Computed values

CrNi2 (space group I4/mmm), (001) surface, 21.3 Å film
functional: HISS
work function: 4.20 eV